Calculated properties

When RuCo2Cu2Al5 (space group Amm2) is calculated with DFT-PBEsol, the bulk modulus B_0 is 171 GPa.

We ran PET-OMat-S (machine-learned potential) on AgZnCdAlS₄ (space group I4̄) and found that its bulk modulus B_0 is 62 GPa.

When CoPdSi (space group P4/nmm) is calculated with PET-OMat-S (machine-learned potential), the bulk modulus B_0 is 178 GPa.

When Zr₂Ti₂Fe₂As₃ (space group Amm2) is calculated with DFT-r2SCAN, the bulk modulus B_0 is 173 GPa.

When Sr₂Ag₃GaAl₄ (space group P4̄m2) is calculated with DFT-HSE06, the bulk modulus B_0 is 60 GPa.

We ran SevenNet-0 (machine-learned potential) on Al2YBiO6 (space group Cm) and found that its bulk modulus B_0 is 105 GPa.

When Mg₂Sc₂Ag₃Zn (space group P4̄m2) is calculated with DFT-HSE06, the bulk modulus B_0 is 73 GPa.

When Ba2CaScTi2O9 (space group P-3m1) is calculated with DFT-PBEsol, the bulk modulus B_0 is 160 GPa.

We ran DFT-PBEsol on Pb₃SSe₂ (space group C2/m) and found that its bulk modulus B_0 is 56 GPa.

When AgHg₂AlTe₄ (space group I4̄2m) is calculated with DFT-HSE06, the bulk modulus B_0 is 43 GPa.

When ordered VTa₀.₅Nb₀.₅O₄ (space group Immm) is calculated with DFT-PBEsol, the bulk modulus B_0 is 227 GPa.

We ran SevenNet-l3i5 (machine-learned potential) on LaSeO (space group Cmce) and found that its bulk modulus B_0 is 73 GPa.